First-principles data

Task: estimate the PBE0-D3(BJ)//ωB97X-D3(BJ) result for the gas-phase ion-pair formation e⁻ + SrH2 → SrH⁺ + H⁻ + e⁻ (remark: not checked against measurements).
Answer: 0 K thermochemical threshold energy 6.98 eV

Q: What does B2GP-PLYP-D3(BJ)//ωB97X-D3(BJ) give for the electron-induced heterolytic dissociation BH<sub>2</sub>(NH<sub>3</sub>) → BH<sub>2</sub>⁻ + NH<sub>3</sub>⁺ in the gas phase (remark: not checked against measurements; a ground state's spin is unsure)?
A: The 0 K thermochemical threshold energy is 11.14 eV.

Q: What does PBE0-D3(BJ)//ωB97X-D3(BJ) give for dissociative electron ionisation of an isolated Ru(CO)<sub>2</sub>(PH<sub>3</sub>) molecule into Ru(CO)(PH<sub>3</sub>)⁺, neutral CO and 2 outgoing electrons (remark: not checked against measurements)?
A: The 0 K thermochemical threshold energy is 8.55 eV.

Q: What does B2GP-PLYP-D3(BJ)//ωB97X-D3(BJ) give for the gas-phase dissociative electron attachment e⁻ + Cu(acac)(PH3) → Cu(acac)⁻ + PH3 (acac: acetylacetonato) (remark: not checked against measurements)?
A: The 0 K thermochemical threshold energy is 1.24 eV.